DFT results

We ran r2SCAN-D4//ωB97X-D3(BJ) on the vapor-phase conversion of IrF6 to Ir((CH3)3CNH)F5 by protonolysis with (CH3)3CNH2 (byproduct HF) (remark: the same calculation in ωB97M-V missed its lab check on transition metals' reaction enthalpies; spin-contaminated; strong spin-orbit coupling is left out) and found that its ΔrH(298 K) is -88.3 kJ/mol.
We ran DFT (PBEsol) on the Ti-terminated rock-salt TiN(111) / CsCl-type RuAl(110) junction (listed from the bottom up, matched at 10:6 surface cells, strained by up to 1.2%, each crystal's close-packed rows turned from the last one's by 19°) (remark: the same calculation in r2SCAN missed its lab check; an idealized interface) and found that its work of adhesion between TiN (bottom) and RuAl (top) is 4.87 J/m².
We ran DD-PBE0 on HSE06 geometries on an O vacancy (V_O) in θ-Al2O3 (charge -1, spin 1/2, on the O site with 3 Al at a mean 1.79 Å, about Cs symmetry, nucleus: Al with 3 O at 1.81 to 1.88 Å and 1 Al at 2.46 Å, 3.04 Å from the atom with the most spin, mean of 2 alike) and found that its aluminum-27 nuclear quadrupole coupling eQV_zz/h is -13.2 MHz and its atomic spin population (Voronoi partitioning) is 0.191 electrons.
We ran DFT (r2SCAN) on the intrinsic (111) stacking fault in a random A1-type Cu0.75Ag0.25 solid solution (without solute segregation) (remark: this method missed its lab check) and found that its excess energy of the fault per unit area is 33.9 mJ/m².
We ran r2SCAN+rVV10 on wurtzite Al0.75Sc0.25N with B on 8.33% of the cation sites ((0001) film at -1% biaxial strain, one quasi-random Al32Sc12B4N48 cell) (remark: this method missed its lab check) and found that its thickness-extensional coupling factor squared, k_t² is 12.2 %.
When the gas-phase dissociative electron attachment e⁻ + EtCHO → CH2CH2CHO + H⁻ (parent molecule: propanal) is calculated with ωB97M-V//ωB97X-D3(BJ) (remark: not checked against measurements), the thermochemical threshold Eth(0 K) is 3.54 eV.
We ran DFT (r2SCAN) on F on N's site in a stack of monoclinic HfO2(010) between TiN(001) electrodes (topmost electrode plane facing the oxide at interface 1, 5 Ti ligands, Ns = 9.4×10¹³ cm⁻²) (remark: one site in one model; not checked against measurements) and found that its defect formation energy at the electrode Fermi level, referenced to F2 and N2 molecules is -1.43 eV.
We ran DFT (r2SCAN) on an adsorbed Zr atom on Si/Zr-terminated ZrSi(001) (CrB type) (unreconstructed surface) (remark: not checked against measurements; its lowest form is Zr on Si's site plus Si adatom; uses lower magnetic states in which it wasn't relaxed; this ideal face wouldn't be stable in equilibrium) and found that its Vineyard prefactor for hopping along [100] is 140 THz and its magnitude of the imaginary frequency at the saddle point, along [100] is 2.7 THz.
When the reaction O-H* + Ta(NMe2)5 → O-Ta(NMe2)4* + HNMe2 (Ta(NMe2)5 = pentakis(dimethylamido)tantalum) on amorphous SiO2 with 4.1 OH per nm² (1.45 nm² cell) is calculated with HSE06-D3(BJ)//r2SCAN+rVV10 (remark: not checked against measurements; one patch of a glass that a learned potential made; the slab has a lower form), the final-state energy with products adsorbed, relative to reactants at infinite separation is -1.89 eV, the reaction energy including product desorption, relative to the separated reactants is -1.73 eV and the energy cost of desorbing the volatile by-product is 0.16 eV.
When interstitial vanadium (V, which isn't a vacancy) in diamond cubic Si [Fd-3m] (charge 0, spin 5/2, about Td symmetry, nucleus: V with 10 Si at 2.49 to 2.73 Å, part of the defect and with the most spin) is calculated with hybrid DFT (HSE06) (remark: not checked against measurements; the ground state is unsure), the quadrupole coupling constant e²qQ/h for ⁵¹V is 0.00 MHz.
We ran ωB97M-V//ωB97X-D3(BJ) on the gas-phase dissociation PCl2(NEt2)⁻ → PCl2 + NEt2⁻ (remark: not checked against measurements) and found that its 0 K dissociation energy is 3.24 eV.
We ran rev-vdW-DF2 on the reaction C2H2* → CHC* + H* on Ru(10-11) and found that its C–H distance in the transition state, breaking bond is 1.49 Å, its magnitude of the TS imaginary frequency with the slab atoms held fixed is 817 cm⁻¹, its net QTAIM charge on the adsorbate in the transition state is -0.66 e and its change in forward activation energy on including zero-point energy is -0.14 eV.
When an ordered monolayer of the alcohol C10H5F17O (R-OH → RO* + H*, R = 1H,1H,2H,2H-perfluorodecyl, H* on a surface anion) on unmodified Cu2O (111) surface is calculated with rev-vdW-DF2 (remark: this kind of calculation missed its lab check; a non-stoichiometric surface may be more stable; at one density or more, protons moved, so the layer isn't quite the equation's product; at one density or more, includes a rearrangement of the surface; at one density or more, the reference surface relaxed to a lower form), the molecular areal density of lowest energy per molecule (candidates 1.61, 2.15 and 3.23) is 3.23 molecules/nm².
When thermal ALD of CoSi on Co/Si-terminated CoSi(100) from Co(acac)3, then SiCl4, then H2 (doses: 10 Pa for 2 s then 100 Pa for 10 s then 100 Pa for 10 s, with 5 s purges, acac: acetylacetonate) is calculated with a mean-field microkinetic model on rev-vdW-DF2 (worse than guessing on published processes) (remark: this model missed its lab check; the model has no sink for the precursor's carbon, so any that stays limits growth; no sign that the precursor is stable; some by-products' volatility is assumed; rests on which adsorbates are assumed to crowd each other; the precursor may go on decomposing, so the real window may end far lower; the film may be impure), the highest temperature of the ALD window, scanned from 50 to 400 °C is 400 °C.
When monoclinic (P21/c) Hf0.5Zr0.5O2 with Cr on 12.5% of the cation sites and compensating vacancies on 3.12% of the O sites (stress-free, one quasi-random Hf14Zr14Cr4O62 cell) is calculated with r2SCAN+rVV10 (remark: not checked against measurements), the polycrystalline bulk modulus in the Hill approximation is 168 GPa and the polycrystalline shear modulus in the Hill approximation is 94 GPa.
When Ti on C's site in 3C-SiC [F-43m] (charge +2, Ti relaxed off the site, like an interstitial beside a vacancy) is calculated with DFT (r2SCAN), the off-center displacement of Ti is 1.43 Å.